gamma-Nb4N3 in I4/mmm (+1.5% biaxial strain in the (110) plane) was studied in SCAN, where its DOS near EF (about ±0.2 eV) equals 0.363 states/eV per atom, its strain energy equals 8.791 meV atom⁻¹ and its mean in-plane stress σ∥ (positive = tensile) equals 8.034 GPa. Within DFT-PBE, In₂NP in Pmc2₁, No. 26 is found to have a calculated VBM–CBM gap of 0.00 eV. Experiment gives TiN (Fm-3m) a shear modulus of 176.2 GPa, a Young's modulus of 343 GPa, a C11 of 625 GPa (cubic) and a C12 of 165 GPa (cubic). Within DFT-PBE, δ-TiN is found to have a DOS near EF (about ±0.2 eV) of 0.427 states/eV per atom, a mean magnitude of the group velocity on the Fermi surface of 6.983 10⁵ m/s, an isotropic shear modulus μ (Hill approximation) of 187.2 GPa, a polycrystalline Young's modulus (Hill) of 458.1 GPa, an elastic constant C11 of 575.3 GPa and an elastic constant C12 of 126.6 GPa. Within r2SCAN+SOC, TaWAs₂ in Pmm2, No. 25 is found to have a DOS near EF (about ±0.2 eV) of 0.398 states/eV per atom and a mean magnitude of the group velocity on the Fermi surface of 4.146 10⁵ m/s. MgZn₂S₂Se in P3m1, No. 156 (at 1 GPa) was studied in DFT-PBE, where its (V − V0)/V0 equals -1.595 %. Ga₄TeSeS₂ in P3m1, No. 156 (+1% biaxial strain in the (0001) plane) was studied in rVV10, where its average volume per atom equals 25.7 A^3/atom. CdZnF₄ in Cmmm, No. 65 was studied in DFT-PBEsol, where its wavenumber of the lowest-lying optical phonon at the Brillouin zone centre (negative if imaginary) equals 36.77 cm^-1, its ⟨ε∞⟩ equals 2.618 and its long-wavelength index of refraction (isotropic average) equals 1.618. Ti₄NbN₅ in R3̄m, No. 166 (+3% uniaxial strain along [0001]) was studied in LAK, where its calculated VBM–CBM gap equals 0.00 eV. Within MACE-MPA-0 (machine-learned potential), Mo₇W in Im3̄m, No. 229 (-2% uniaxial strain along [001]) is found to have an average volume per atom of 15.6 A^3/atom. Within PBE0@PBE, K2ClBr in R-3m (-3% biaxial strain in the (0001) plane, other dimensions held) is found to have a calculated direct gap Eg,dir of 6.765 eV. Within DFT-r2SCAN, YPaO₄ in I4₁/amd, No. 141 (+4.5% biaxial strain in the (001) plane) (remark: without LO-TO splitting) is found to have a top zone-centre optical mode of 634 cm^-1. Within DFT-PBEsol, Ga₃P₂As in P4̄m2, No. 115 is found to have a calculated direct gap Eg,dir of 1.261 eV.